r2SCAN+rVV10 predicts that a (001)-oriented CdNaSb surface (space group Pnma, no. 62) (Na termination above Sb) has a displacement of surface sodium atoms away from the middle of the slab of -0.06 angstrom.
r2SCAN+rVV10 gives a (010)-oriented C8H12MgN2O8 surface (space group P21/c, no. 14) (O (out of CO) termination above O, a half-occupied layer of H, C (out of CO), 2 C, 2 H, CH3ON, MgO2, CH3ON, 2 H, 2 C, CO, O, 2 H, O, CO and 2 C) a displacement of surface oxygen atoms away from the middle of the slab of -1.21 angstrom.
r2SCAN with HSE06 band edges gives interstitial O in monoclinic AlNbO4 (space group C2/m) (remark: further charges may be stable) a number of unpaired electrons (q = +2) of 0.00, a number of unpaired electrons (q = +1) of 1, a number of unpaired electrons (q = 0) of 0.00 and a number of unpaired electrons (q = -2) of 0.00.
DFT (r2SCAN) gives a (10-11)-oriented Nb3ZrO6 surface (space group R-3, no. 148) (O termination above O and ZrNb, from the bulk band edges) an E_vac − E_CBM of 3.04 eV.
DFT (r2SCAN) predicts that a (010)-oriented RuLa3Si3 surface (space group C2/m, no. 12) (RuLa3Si3 termination above RuLa3Si3) has a displacement of surface lanthanum atoms away from the middle of the slab of 0.09 angstrom and a displacement of surface ruthenium atoms away from the middle of the slab of -0.37 angstrom.
r2SCAN+rVV10 gives Sc3Te4 (space group C2/m, no. 12) a nearest-neighbour Sc–Te distance of 2.88 angstrom.
r2SCAN+rVV10 predicts that a chemically disordered alloy of CuxAg1−xInTe2 (x = 0.65) (space group I-42d, no. 122) has an E_f of -0.33 eV atom⁻¹.
r2SCAN with HSE06 band edges predicts that a vacant iodine site in Li2OHI (space group Pnma, no. 62) (in the growth environment that most promotes this defect) has a defect formation energy at mid-gap of 1.49 eV.
DFT (r2SCAN) predicts that a (11-1)-oriented InF2 surface (space group C2/c, no. 15) (F termination above a half-occupied layer of In and F) has a directionally averaged tensile surface stress of 0.1 N/m.
DFT (r2SCAN) predicts that a (112)-oriented NiSc3C4 surface (space group Immm, no. 71) (C termination above Sc) has a displacement of surface carbon atoms away from the middle of the slab of -0.36 angstrom.
hybrid DFT (HSE06) gives a boron substitutional complexed with interstitial lithium in alpha-Ge a total magnetic moment in charge state 0 of 0 μ_B.
hybrid DFT (HSE06) gives a (21-30)-oriented Zn7MgO8 surface (space group P3m1, no. 156) (MgZnO2 termination above Zn2O2, from the bulk band edges) an E_vac − E_CBM of 4.00 eV.